When ordered K0.5Rb1.5GeAs2 in Cm, No. 8 is calculated with AM05, the conduction-band effective mass is 0.17 m_0.

We ran r2SCAN+rVV10 on GeSe2 in Pa-3 and found that its volume is 25 Å³/atom.

We ran PET-OMAD-S (machine-learned potential) on ordered In0.5Al0.5P0.5Sb0.5 in P2221, No. 17 and found that its Debye temperature from elastic wave velocities is 267.5 K.

We ran PBEsol+D3 on SBr in Aea2, No. 41 (at 6 GPa) and found that its calculated band gap is 0.9 eV.

When B2Al3P2As3 in R3m is calculated with LDA, the formation energy from the elements is -0.2 eV per atom.

When SrMg2AsSb in P3m1 is calculated with vdW-DF, the volume is 29 Å³/atom.

When EuSb2O4I in P4/mmm, No. 123 is calculated with MACE-MPA-0 (machine-learned potential), the lowest zone-center optical phonon frequency (negative if imaginary) is 49.16 1/cm.

We ran HSE on RaPbSeO6 in P312, No. 149 (same cell size and shape as RaPbTeO6) and found that its calculated direct gap Eg,dir is 2.431 eV.

When Cs6OTe2 in P-3m1, No. 164 is calculated with r2SCAN+D3(BJ)-ATM, the formation energy from the elements is -1.3 eV per atom.

We ran GGA-PBEsol on the Pd-In-Sn compound Pd6InSn in Fm-3m, No. 225 and found that its bulk elastic modulus is 176 GPa.

When scheelite calcium tungstate (shear strain of +2.25% between the [001] and [110] directions) is calculated with r²SCAN, the lowest zone-center optical phonon frequency (negative if imaginary) is 84.43 1/cm, the mean high-frequency relative permittivity is 3.606 and the isotropically averaged refractive index n(λ → ∞) is 1.899. In experiments on unstrained CaWO4 (I41/a), the electronic permittivity is 3.4 (in the basal plane). In experiments on unstrained CaWO4 (scheelite, I41/a), the refractive index is 1.918 (at 589 nm).

We ran GGA-PBEsol on MoPAs in Cmc21 (-2.25% biaxial strain in the (001) plane, other dimensions held) (remark: without LO-TO splitting) and found that its maximum zone-center phonon frequency (no LO-TO splitting) is 466 1/cm.